{"formula": "CaIr4Ge2", "sg": "P4_2/mnm", "xc": "DFT (r2SCAN)", "modulus of the iridium nuclear quadrupole coupling e²Qq/h [MHz]": 273, "highest-frequency Ir NQR line [MHz]": 137}
{"formula": "RbEu2Br5", "sg": "I4/mcm", "xc": "r²SCAN+SOC", "orbital moment of Eu for c-axis magnetisation [Bohr magnetons]": -0.017, "Eu orbital magnetic moment (spin quantization axis along a) [Bohr magnetons]": -0.003}
{"formula": "NbPd4Au", "sg": "C2/m", "xc": "DFT (r2SCAN)", "modulus of the gold nuclear quadrupole coupling e²Qq/h [MHz]": 214, "highest-frequency Au NQR line [MHz]": 110}
{"formula": "HfTiO4", "sg": "I4_1/a", "case": "Ti antisite on the Hf site (Ti_Hf)", "xc": "r²SCAN with HSE06 band edges", "(2−/−) charge transition level below the CBM [eV]": 0.62}